| Compound | Symmetry | Functional | ion-clamped dielectric constant (r²SCAN) |
|---|---|---|---|
| Ba2BiTaO6 | C2/m | DFT (r2SCAN) | 5.14 |
| Tl<sub>2</sub>Hg<sub>3</sub>S<sub>4</sub> | C2/c, No. 15 | DFT (r2SCAN) | 8.35 |